| Compound | Symmetry | System | Functional | Remark | Result |
|---|---|---|---|---|---|
| ordered Sc$_{0.2}$In$_{0.8}$N | Cm, monoclinic | - | DFT (r2SCAN) | - | computed E$_{gap}$ 0.81 eV |
| Ba3 Cu4 Sb4 | C2/m, monoclinic | - | WC | doubtful: it includes the strain energy of another functional's geometry | formation energy per atom -0.58 eV per atom |
| BaCdO2 | Pnma | (001) surface, 11.9 Å film | hybrid DFT (HSE06) | - | computed E$_{gap}$ 2.67 eV |
| Fe1 Ir2 | P$\bar{3}$m1, trigonal | Ru substituting for Fe (RuFe), 1 out of 9 | DFT (PBEsol) | - | substitutional energy 0.18 eV |
| Se | - | (001) film, about 11 Å thick | HSE06+D3(BJ) | - | computed E$_{gap}$ 0.00 eV |
| RbLi2F3 | I4/mmm | (100) surface, 5.8 Å film | hybrid DFT (HSE06) | - | computed E$_{gap}$ 7.35 eV |
| Ag2 K2 Te4 Zr1 | C222, orthorhombic | - | DFT (PBEsol) | - | average electron effective mass 0.53 m_e |
| Cl5 Cs2 Sc1 | P4/mmm, tetragonal | Mg substituting for Sc (MgSc), 1 out of 4 | TM | doubtful: it includes the strain energy of another functional's geometry | substitutional energy 3.84 eV |
| La1 Pt2 Zn3 | P6/mmm, hexagonal | Ni substituting for Zn (NiZn), 1 out of 18 | DFT (PBEsol) | doubtful | substitutional energy 0.25 eV |
| Rb5Au3O2 | Pbam | (100) surface, 11.0 Å film | DFT (r2SCAN) | - | E$_{surf}$ 0.30 J/m² |
| Co1 Ni3(110) surface | P4/mmm, tetragonal | film 6.9 angstroms in thickness | optPBE-vdW | - | magnetization M 0.91 μB/atom |
| B1 Mn2 | I4/mcm, tetragonal | Fe substituting for Mn (FeMn), 1 out of 16 | DFT-LDA | - | mean density of states in a window of roughly ±0.4 eV centred on E$_{F}$ 0.996 states/eV per atom; net μ$_{spin}$ per cell 0.003 μ_B; largest atomic spin magnetic moment 0.009 μ_B |